Computed values

r2SCAN+rVV10 predicts that C10H15N3O8 (#1) has a formation enthalpy of -0.58 eV/atom.

r²SCAN gives Ir2RhLa6N (#146) a λ at the reflectance dip of 650 nm and a R_min at the reflectivity dip of 41 %.

r²SCAN predicts that Zr4GeP (#124) has a bulk modulus of 134 GPa.

r²SCAN gives Ti5CrRu4 (P4/mmm) an absorptive part ε_2 of the interband dielectric function averaged from 800 to 2500 nm of 22.